Calculated properties

amorphous Al2O3 with 7.2 F per nm², C atom (bonded to 3 H and C) of intact adsorbed Pt(MeCp)Me3, coverage 0.90 per nm²; r²SCAN ΔSCF on r²SCAN+rVV10 geometries (remark: its lab check passed, but had no case like this; one small patch, and a learned potential made the glass; the surface is metastable, as it has a lower form); BE(C 1s) relative to E<sub>vac</sub> of the surface prior to adsorption (single-line experimental calibration) 291.00 eV
fluorinated wurtzite ZnO(10-10) (F coverage 11.9 nm⁻²), C atom (in C5H7O2; bonded to 3 H and C; one of 2 alike) of reacted acetylacetone (enol) (split into C5H7O2 (on Zn) and H (on O)), adsorbed at an areal density of 0.75/nm²; PBEsol ΔSCF on r²SCAN+rVV10 geometries (remark: its lab check passed, but had no case like this; the surface is metastable, as it has a lower form; other products may be lower); BE(C 1s) relative to E<sub>vac</sub> of the surface prior to adsorption (single-line experimental calibration) 290.77 eV
surface-hydroxylated m-HfO<sub>2</sub>(001) (7.6 OH_br/nm²), C atom (in C11H24N3Zr; bonded to H, 2 C and Zr) of reacted ZrCp(NMe2)3 (turned into C11H24N3Zr (with H from the slab, on Hf and O)), adsorbed at an areal density of 0.95/nm²; PBEsol ΔSCF on r²SCAN+rVV10 geometries (remark: its lab check passed, but had no case like this; other products may be lower); BE(C 1s) relative to E<sub>vac</sub> of the surface prior to adsorption (single-line experimental calibration) 288.62 eV
bare Ru(0001), C atom (in C3H9Si; bonded to 3 H and Si, and to Ru of the surface; one of 2 alike) of the adsorbed product of the step SiMe3(NMe2) → SiMe3* + NMe2*, coverage 0.99 per nm²; RPBE ΔSCF on r²SCAN+rVV10 geometries (remark: its lab check passed, but had no case like this; the product may have lower forms); C 1s core-level binding energy (CLBE, Fermi-level reference, aligned to one measured peak) 283.80 eV
OSiMe3- and OH-terminated amorphous SiO<sub>2</sub> (2.1 and 2.1 per nm², respectively), C atom (in C3H6O2; bonded to 3 H and C) of reacted EtCOOH (turned into C4H9O2 (with CH3 from the slab, on Si)), adsorbed at an areal density of 0.69/nm²; HSE06 ΔSCF on r²SCAN+rVV10 geometries (remark: its lab check passed, but had no case like this; one small patch, and a learned potential made the glass; the surface is metastable, as it has a lower form; other products may be lower); BE(C 1s) relative to E<sub>vac</sub> of the surface prior to adsorption (single-line experimental calibration) 289.73 eV
bare (0001) face of beta-Si<sub>3</sub>N<sub>4</sub>, C atom (bonded to 3 H and N; C-N 1.49 Å; one of 2 alike) of intact adsorbed ZrCp(NMe2)3, adsorbed at an areal density of 0.67/nm²; HSE06 ΔSCF on r²SCAN+rVV10 geometries (remark: its lab check passed, but had no case like this; the surface is metastable, as it has a lower form; partly dissociated, with a bond stretched by over 18%); BE(C 1s) relative to E<sub>vac</sub> of the surface prior to adsorption (single-line experimental calibration) 291.21 eV
p(2×2) asymmetric-dimer reconstruction of clean Si(100), C atom (bonded to 3 H and Pt; C-Pt 2.05 Å) of intact adsorbed Pt(MeCp)Me3, adsorbed at an areal density of 0.85/nm²; PBEsol ΔSCF on r²SCAN+rVV10 geometries (remark: its lab check passed, but had no case like this; partly dissociated, with a bond stretched by over 18%; at best metastable, as a reacted form is lower); BE(C 1s) relative to E<sub>vac</sub> of the surface prior to adsorption (single-line experimental calibration) 288.75 eV
surface-hydroxylated m-ZrO<sub>2</sub>(-111) (4.5 OH_br/nm²), C atom (in C3H9NOZr; bonded to 2 H, N and C) of the adsorbed product of the step (O)2Zr(NEtMe)2* + H2O → (O)2Zr(NEtMe)(OH)* + HNEtMe (earlier: Zr(NEtMe)4 binds at O-H and loses NEtMe as HNEtMe, then the grafted group loses NEtMe as HNEtMe to another O-H), adsorbed at an areal density of 0.75/nm²; HSE06 ΔSCF on r²SCAN+rVV10 geometries (remark: its lab check passed, but had no case like this; the product may have lower forms); BE(C 1s) relative to E<sub>vac</sub> of the surface prior to adsorption (single-line experimental calibration) 290.33 eV
clean Co(0001) surface, C atom (in C3H9Si; bonded to 3 H and Si; one of 3 alike) of the adsorbed product of the step SiHMe3 → SiMe3* + H*, adsorbed at an areal density of 1.19/nm²; RPBE ΔSCF on r²SCAN+rVV10 geometries (remark: its lab check passed, but had no case like this; the product may have lower forms); C 1s core-level binding energy (CLBE, Fermi-level reference, aligned to one measured peak) 283.46 eV
clean Cu(110) surface, C atom (in C6H5CoO; bonded to H, 2 C and Co, and to Cu of the surface; one of 2 alike) of the adsorbed product of the step CoCp(CO)2 → Co(C5H5)(CO)* + CO*, adsorbed at an areal density of 0.93/nm²; RPBE ΔSCF on r²SCAN+rVV10 geometries (remark: its lab check passed, but had no case like this; the product may have lower forms); C 1s core-level binding energy (CLBE, Fermi-level reference, aligned to one measured peak) 284.65 eV
adsorbate-free (100) surface of Si<sub>0.5</sub>Ge<sub>0.5</sub> with p(2×2)-ordered tilted dimers, C atom (bonded to 3 H and N; one of 2 alike) of intact adsorbed HNMe2, adsorbed at an areal density of 0.82/nm²; HSE06 ΔSCF on r²SCAN+rVV10 geometries (remark: one random arrangement of the alloy); BE(C 1s) relative to E<sub>vac</sub> of the surface prior to adsorption (single-line experimental calibration) 291.35 eV
hydroxylated anatase TiO2(001), with 4.7 terminal OH per nm², C atom (bonded to 3 H and Al; one of 3 alike) of intact adsorbed AlMe3, coverage 0.78 per nm²; HSE06 ΔSCF on r²SCAN+rVV10 geometries (remark: its lab check passed, but had no case like this; the real surface's full reconstruction is left out; at best metastable, as a reacted form is lower); BE(C 1s) relative to E<sub>vac</sub> of the surface prior to adsorption (single-line experimental calibration) 288.09 eV
clean Pt(111) surface, C atom (in CO; bonded to O, and to 3 Pt of the surface; one of 2 alike) of the adsorbed product of the step Co(C5H5)(CO)* → Co(C5H5)* + CO* (earlier: CoCp(CO)2 dissociates at its bond to CO), adsorbed at an areal density of 0.94/nm²; PBEsol ΔSCF on r²SCAN+rVV10 geometries (remark: its lab check passed, but had no case like this; the program warned about the relaxation's electronic state; the product may have lower forms); C 1s core-level binding energy (CLBE, Fermi-level reference, aligned to one measured peak) 285.90 eV
clean Ni(111) surface, C atom (in C2H6N; bonded to 3 H and N; one of 2 alike) of the adsorbed product of the step Ti(NMe2)4 → Ti(NMe2)3* + NMe2*, adsorbed at an areal density of 1.20/nm²; r²SCAN ΔSCF on r²SCAN+rVV10 geometries (remark: its lab check passed, but had no case like this; the product may have lower forms); C 1s core-level binding energy (CLBE, Fermi-level reference, aligned to one measured peak) 285.06 eV
bare Ta(110), C atom (bonded to H and 2 C, and to 2 Ta of the surface) of intact adsorbed acetylacetone (enol), coverage 0.81 per nm²; r²SCAN ΔSCF on r²SCAN+rVV10 geometries (remark: its lab check passed, but had no case like this); C 1s core-level binding energy (CLBE, Fermi-level reference, aligned to one measured peak) 284.22 eV
clean Mo(110) surface, C atom (bonded to H and 2 C, and to 2 Mo of the surface; one of 2 alike) of intact adsorbed CpH, adsorbed at an areal density of 0.89/nm²; PBEsol ΔSCF on r²SCAN+rVV10 geometries (remark: its lab check passed, but had no case like this); C 1s core-level binding energy (CLBE, Fermi-level reference, aligned to one measured peak) 284.47 eV
p(2×2) asymmetric-dimer reconstruction of clean Ge(100), C atom (in CH3In; bonded to 3 H and In) of the adsorbed product of the step InMe2* → InMe* + Me* (earlier: InMe3 dissociates at its bond to Me), adsorbed at an areal density of 0.78/nm²; HSE06 ΔSCF on r²SCAN+rVV10 geometries (remark: its lab check passed, but had no case like this; the product may have lower forms); BE(C 1s) relative to E<sub>vac</sub> of the surface prior to adsorption (single-line experimental calibration) 288.24 eV